Computed values

compound  space group  functional  ΔE_f [eV atom⁻¹]
intermetallic MoFe4Ir  #216  r2SCAN  0.03
TlRa2BiO6 (thallium radium bismuth oxide)  #87  r2SCAN  -1.80
PbReO4I  #31  r2SCAN  -1.52
Zr3TiO (zirconium titanium oxide)  #221  r2SCAN  -1.16
intermetallic V6CoRu5  #71  r2SCAN  -0.29
Sr3Cu2Au4  C2/m  r2SCAN  -0.60
Hf3CuAl3Si2 (hafnium copper aluminum silicide)  #189  r2SCAN  -0.57
Ag5BiSe4  Immm  r2SCAN  -0.14
CdSnCl4 (cadmium tin chloride)  #10  r²SCAN+rVV10  -1.26
KPu2I6 (potassium plutonium iodide)  #162  r²SCAN+U  -1.57
CeRhAl4Si2 (cerium rhodium aluminum silicide)  #123  r2SCAN  -0.67
intermetallic NbFeGa  #189  r2SCAN  -0.16
Cm2CF2  P-3m1  r2SCAN  -2.41
NiSnF4 (nickel tin fluoride)  #15  r²SCAN+U  -2.29
intermetallic Nb2MoMn  #225  r2SCAN  -0.01
Ba3As (barium arsenide)  #166  r²SCAN+rVV10  -0.79
ordered GeBr0.5Cl1.5  #12  r²SCAN+rVV10  -0.81
C8H12Cl6CuN4S2  #2  r²SCAN+rVV10  -0.29
Rb3U2HfTe6  C2/m  r²SCAN+rVV10  -1.16
Ba4PtSeBr2  #10  r²SCAN+rVV10  -1.78
RhIrB (rhodium iridium boride)  #11  r2SCAN  -0.27
MgNi2O4 (magnesium nickel oxide)  #59  r²SCAN+U  -1.49
TlPbFeBr5  C2/c  r²SCAN+U+rVV10  -0.88
K2BeGeSe4  #82  r²SCAN+rVV10  -0.97